At the G₀W₀@r²SCAN + r²SCAN relaxation energies level, Bi on W's site in WO3 (space group P21/c) (remark: spin-orbit coupling matters here, and is left out; the host's gap is unsure; not converged with the cell's size; not checked against measurements) shows a transition level ε(-1/-3) measured from the VBM of 2.20 eV. At the PBE0-D3(BJ)/SMD//B3LYP-D4 with 12 explicit outer waters level, the [WO2Cl2(OH)(H2O)]⁻ + H⁺ + e⁻ ⇌ [WOCl2(OH)2(H2O)]⁻ couple in water (remark: the method's mean absolute error on like measurements is 0.19 V) shows a standard reduction potential vs. SHE of -0.24 V. According to HSE06, Hf on Si's site next to Sn on Si's site in α-quartz SiO2 (space group P3221) (charge -1, spin 1/2, about C1 symmetry, nucleus: O with 1 Hf at 1.87 Å and 1 Sn at 1.99 Å, 1.99 Å from the atom with the most spin) (remark: a lower, rearranged state exists) has a ¹⁷O principal hyperfine coupling constant (smallest in magnitude) of -10.3 MHz, a principal component of A(¹⁷O) with the second-largest magnitude of -10.5 MHz, a ¹⁷O HFC principal value Aii (greatest in magnitude) of -16.9 MHz and a core contribution to the ¹⁷O Fermi contact term of 1.11 MHz. According to r²SCAN+rVV10, the reaction Si-Si + H2S → Si-SH + H-Si of one molecule with one Si-Si bond in hydrogenated a-SiC containing 42 atom % H (Si40C44H60 supercell) (cleaving one typical 2.47 Å bond, attacked Si center with 3 C and 1 Si ligands, leaving Si with 3 C and 1 Si, angles to the bond at the leaving atom 101°, 110° and 119°) (remark: the glass is a bond-switching model) has a calculated HOMO–LUMO gap at Γ of the initial molecule-free cell of 3.24 eV, a calculated Γ-point electronic gap of the cell in the initial state (molecule in place, not yet reacted) of 3.11 eV, a calculated Γ-point band gap of the cell at the transition state of 2.62 eV and a calculated supercell band gap at Γ in the product state of 3.30 eV. At the RPBE//rev-vdW-DF2 level, Ni(Me-amd)2 adsorbed on Ni/Si-terminated NiSi(111) precovered with 2.6 H per nm² (1.54 nm² cell, Me-amd: N,N'-dimethylacetamidinate) (remark: the same calculation in rev-vdW-DF2 missed its lab check on clean surfaces) shows an adsorption energy E_ads (negative = bound) of -1.91 eV and a ΔΔE_ads vs. clean surface (positive = weaker binding) of 0.45 eV. According to rev-vdW-DF2, dissociation of adsorbed cyclo[C(CH2CH3)CH2CH2CH2CH2] into cyclo[C(CH2CH3)CH2CH2CH2CH]* and H* on Rh(100) (remark: this method missed its lab check) has a reaction barrier measured from the adsorbed reactant of 0.08 eV. According to ωB97M-V/SMD//B3LYP-D4 with no outer waters, [TaO(C9H6NO)(OH)3]⁻(aq) (distorted octahedral, singlet, ligand bound by 1 phenolic O and 1 ring N; ligand, in any protonation state: 8-hydroxyquinolinate) has a Ta–ligand phenolic O Wiberg bond index of 0.53, a Wiberg bond index (WBI) for Ta–N(ligand ring) of 0.23, a Wiberg bond index (WBI) of the Ta–oxo bond of 1.60, a smallest Ta–O(hydroxide) Wiberg bond index (WBI) of 0.70 and a WBI_max(Ta–OH) of 0.75. At the LAK with a full core hole on r²SCAN geometries level, an O atom (neighbours Ga at 1.84 Å (which has 4 O), Ga at 1.84 Å (4 O), Zn at 2.01 Å (4 O)) in amorphous Ga-Zn oxide (Ga:Zn = 1:1) (defect-free, quenched sample 8, 1 eV broadening, energy scale calibrated to ZnO's measured peak) (remark: not checked against measurements; a learned potential made the glass) shows an absolute height of the 1st of 3 peaks in the oxygen K-edge absorption spectrum of 1.00 Mb, an O K-edge XANES peak height (absolute cross section, 2nd of 3 peaks) of 1.18 Mb and a photoabsorption cross-section σ at the 3rd of 3 O K-edge peaks of 0.35 Mb. At the r²SCAN level, lithium diffusion via vacancies in Ta2AlC (space group P6_3/mmc) (replacing aluminum, with an aluminum-site vacancy as its partner) (remark: this method missed its lab check; diffusion in real samples may be far faster) shows an equilibrium-vacancy diffusion activation energy with μ_Al set to bulk Al of 3.95 eV. At the HSE06 level, a V_O complex with 2 N replacing 2 neighboring O, near the a-Al2O3/a-InGaZnO4 interface (at a depth of 5.1 Å in amorphous Al2O3 from interface 1) (remark: one site in one model; a metastable level; the defect moves or rebonds away from this site; includes a wider rearrangement of the stack; an unsure charge correction; this method missed its lab check) shows a (+5/+4) charge transition level above the VBM of amorphous InGaZnO4 of 2.59 eV. According to PBEsol on HSE06 geometries, a substitutional ruthenium atom in diamond (C) (charge -1, spin 1/2, about C3v symmetry, nucleus: C with 4 C at 1.52 to 1.55 Å, 3.8 Å from the atom with the most spin, mean of 3 alike) has an isotropic HFCC for ¹³C of 48.5 MHz, an anisotropic ¹³C HFC A_aniso (A∥ = A_iso + 2A_aniso) of 2.00 MHz and a local spin population from Voronoi analysis of 0.025 electrons. According to r²SCAN, tetragonal P42/nmc Hf0.5Zr0.5O2 co-doped with Al on 6.25% of cation sites and F on 3.12% of anion sites (0 GPa, Hf15Zr15Al2O62F2 quasirandom supercell, single configuration) (remark: not checked against measurements; the tetragonal cell has distorted in this method) has a minimum pseudocubic lattice parameter of 5.071 angstrom, an intermediate pseudocubic lattice parameter of 5.072 angstrom and a long-axis lattice parameter of the pseudocubic cell of 5.229 angstrom.